Simulation summary

* aqueous [PtCl(OH)(H2O)2], square planar, singlet: ωB97M-V/SMD//B3LYP-D4 with no outer waters Pt–Cl Wiberg BO 0.56, WBI of the Pt–O(hydroxide) bond 0.57, Pt–OH2 Wiberg bond index 0.27
* [PtCl2(H2O)2] dissolved in water, square planar, singlet: ωB97M-V/SMD//B3LYP-D4 with no outer waters Pt–Cl Wiberg BO 0.58, Pt–OH2 Wiberg bond index 0.28
* PtCl6²⁻ ion in water solution, octahedral, singlet: ωB97M-V/SMD//B3LYP-D4 with no outer waters Pt–Cl Wiberg BO 0.47